First-principles data

compound, symmetry, system, method, result
tetragonal barium aluminum niobate, P4/mmm, -, OFR2, calculated smallest valence-to-conduction band gap at the same k-point 0.985 eV
hexagonal titanium diselenide, P63mc, "+1.6% biaxial strain in the (0001) plane, other dimensions held", r2SCAN+D3(BJ), density of states within about 0.2 eV of the Fermi energy 0.247 states/eV per atom; energy relative to the unstrained structure 5.215 meV/atom; ⟨σ∥⟩ (tension positive) 2.220 GPa
Ni5Al, Cmmm, -, HSE06, density of states within about 0.2 eV of the Fermi energy 0.204 states/eV per atom; spin polarization near EF 15.02 %; largest local spin magnetic moment μ_spin 0.816 μ_B
rhombohedral Pb4Mg3S7, R-3m, +0.75% uniaxial strain along [0001], r²SCAN, lowest optical-branch frequency at the BZ center (negative for an imaginary mode) 30.19 cm-1